MnPtF6 [R-3]
functional: r2SCAN+U and HSE06
electronic permittivity: 2.94
ionic permittivity: 2.39
refractive index: 1.71
birefringence: 0.052
reflectance below the gap: 0.069
electronic polarisability: 9.92 Å³ per formula unit

Ca2CuO3 (dicalcium cuprate) [Immm]
functional: HSE
electronic permittivity: 4.16
refractive index: 2.04
birefringence: 0.300
reflectance below the gap: 0.117
electronic polarisability: 9.12 Å³ per formula unit

Ag3AsO4 (silver(I) arsenate) [C2/c]
functional: r²SCAN
electronic permittivity: 5.05
ionic permittivity: 4.57
refractive index: 2.25
birefringence: 0.065
reflectance below the gap: 0.147
electronic polarisability: 16.1 Å³ per formula unit

CaFeGe2O6 [C2/c]
functional: HSE
electronic permittivity: 3.37
refractive index: 1.84
birefringence: 0.047
reflectance below the gap: 0.087
electronic polarisability: 12.8 Å³ per formula unit

SrAlGeH [P3m1]
functional: HSE
electronic permittivity: 11.2
refractive index: 3.34
birefringence: 0.407
reflectance below the gap: 0.291
electronic polarisability: 14.3 Å³ per formula unit

Cs2KMn3F12 [C2/c]
functional: HSE
electronic permittivity: 2.28
refractive index: 1.51
birefringence: 0.024
reflectance below the gap: 0.041
electronic polarisability: 21.3 Å³ per formula unit

Ca2ZrTiO6 [P2_1/c]
functional: HSE
electronic permittivity: 4.46
refractive index: 2.11
birefringence: 0.012
reflectance below the gap: 0.128
electronic polarisability: 15.4 Å³ per formula unit

Cu3Ga2(SeO3)6 [P21/c]
functional: r2SCAN and HSE06
electronic permittivity: 3.55
ionic permittivity: 4.82
refractive index: 1.89
birefringence: 0.088
reflectance below the gap: 0.094
electronic polarisability: 41.8 Å³ per formula unit

Sc2MoO6 [P4_2/mnm]
functional: HSE
electronic permittivity: 5.01
refractive index: 2.24
birefringence: 0.088
reflectance below the gap: 0.146
electronic polarisability: 14.4 Å³ per formula unit

BaSrAg2P2 [P-3m1]
functional: HSE
electronic permittivity: 9.83
refractive index: 3.14
birefringence: 0.503
reflectance below the gap: 0.267
electronic polarisability: 26.0 Å³ per formula unit

CsNaTiF6 [Pbcm]
functional: HSE
electronic permittivity: 2.11
refractive index: 1.45
birefringence: 0.010
reflectance below the gap: 0.034
electronic polarisability: 9.66 Å³ per formula unit

rutile-type calcium bromide
functional: r2SCAN and r2SCAN+rVV10
remark: has imaginary modes
electronic permittivity: 3.01
refractive index: 1.73
birefringence: 0.025
reflectance below the gap: 0.072
electronic polarisability: 9.48 Å³ per formula unit
highest polar longitudinal frequency: 263 cm-1

MgNiFe4O8 [R3m]
functional: r2SCAN+U and HSE06
electronic permittivity: 4.77
ionic permittivity: 8.84
refractive index: 2.18
birefringence: 0.076
reflectance below the gap: 0.138
electronic polarisability: 19.8 Å³ per formula unit

AuInS2 [Ibam]
functional: HSE
electronic permittivity: 6.06
refractive index: 2.46
birefringence: 0.326
reflectance below the gap: 0.178
electronic polarisability: 14.3 Å³ per formula unit

Ti(PO4)F [C2/c]
functional: HSE
electronic permittivity: 3.44
refractive index: 1.86
birefringence: 0.182
reflectance below the gap: 0.090
electronic polarisability: 8.98 Å³ per formula unit

Bi2NiGaO6 [R3]
functional: r2SCAN+U and HSE06
electronic permittivity: 7.23
ionic permittivity: 23.0
refractive index: 2.69
birefringence: 0.317
reflectance below the gap: 0.210
electronic polarisability: 19.7 Å³ per formula unit